DFT results

Rb2InBiBr6 (Fm-3m), on the lattice of Rb2InBiI6 / HSE06 / mean nearest-neighbour distance: 3.265 Å / mean Br-site bond distance (CN = 2): 3.149 Å
EuZnSbF (P4/nmm), +0.75% shear strain between [001] and [100] / PBEsol / mean nearest-neighbour distance: 2.604 Å / shortest bond length from Sb to its first coordination sphere: 2.705 Å / longest Sb bond length in the first coordination shell: 2.716 Å
CoNiSi2 (P21), +1.8% shear strain between [010] and [001] / r²SCAN / mean nearest-neighbour distance: 2.313 Å / shortest bond length from Si to its first coordination sphere: 2.286 Å / longest Si bond length in the first coordination shell: 2.777 Å
ordered Hg0.75Mg0.25S (Amm2), +3.6% shear strain between [001] and [010] / HSE06 / mean nearest-neighbour distance: 2.513 Å / shortest bond length from Hg to its first coordination sphere: 2.550 Å / longest Hg bond length in the first coordination shell: 2.573 Å
TaW3S5Te3 (P3m1), -2.25% biaxial strain in the (0001) plane, other dimensions held / r²SCAN+D3(BJ) / mean nearest-neighbour distance: 2.490 Å / shortest bond length from Ta to its first coordination sphere: 2.448 Å / longest Ta bond length in the first coordination shell: 2.455 Å
Ga2PAs (P-3m1), on the lattice of Al2PAs / r²SCAN / mean nearest-neighbour distance: 2.539 Å / average Ga-site bond length (first coordination sphere): 2.619 Å
ordered Sn0.5Ge0.5Sb2Se4, freestanding sheet / PBEsol / mean nearest-neighbour distance: 2.766 Å / vertical distance between the top and bottom atoms: 10.46 Å / unit-cell edge length a: 3.991 Å / cell length b: 6.922 Å / mean Sb-site bond distance (CN = 6): 2.878 Å
CoCuInSb (P2/m), +1.6% uniaxial strain along [010], other dimensions held / r²SCAN / mean nearest-neighbour distance: 2.560 Å / shortest bond length from Cu to its first coordination sphere: 2.517 Å / longest Cu bond length in the first coordination shell: 2.726 Å
Zr3NbAl2C2 (P3m1), +2% biaxial strain in the (0001) plane, other dimensions held / r²SCAN / mean nearest-neighbour distance: 2.465 Å / shortest bond length from C to its first coordination sphere: 2.242 Å / longest C bond length in the first coordination shell: 2.314 Å
Li2CuPS4 (Pc), on the lattice of Li2CuSbS4 / r²SCAN / mean nearest-neighbour distance: 2.223 Å / mean P-site bond distance (CN = 4): 2.082 Å
SbScSeTe2 (R3m), on the lattice of SbGaSeTe2 / r²SCAN+D3(BJ) / mean nearest-neighbour distance: 2.859 Å / mean Sc-site bond distance (CN = 6): 2.829 Å
Sc2Ti3N4 (P-3m1), on the lattice of Sc2Zr3N4 / r²SCAN / mean nearest-neighbour distance: 2.225 Å / average Ti-site bond length (first coordination sphere): 2.201 Å
Sr2AuP (R3m), on the lattice of Ba2AuP / HSE06 / mean nearest-neighbour distance: 3.222 Å / mean Sr-site bond distance (CN = 6): 3.373 Å
Mg3Y3Hg3TlIn2 (Imm2), +2.25% shear strain between [010] and [001] / r²SCAN / mean nearest-neighbour distance: 3.080 Å / shortest bond length from Mg to its first coordination sphere: 3.035 Å / longest Mg bond length in the first coordination shell: 3.235 Å
Rb2SiH6 (Fm-3m), on the lattice of Cs2SiH6 / HSE06 / mean nearest-neighbour distance: 1.936 Å / mean Rb-site bond distance (CN = 12): 3.063 Å
Nb4ZnC2As (P-6m2), +1.5% biaxial strain in the (0001) plane, other dimensions held / r²SCAN / mean nearest-neighbour distance: 2.354 Å / shortest bond length from Nb to its first coordination sphere: 2.196 Å / longest Nb bond length in the first coordination shell: 2.257 Å